First-principles data

MnO3Zr in R3c, rhombohedral; PBE (remark: not the ground state); electron effective mass m* 2.27 mₑ
HfPtS4 in P2/m; optB88-vdW; electron effective mass m* 0.43 mₑ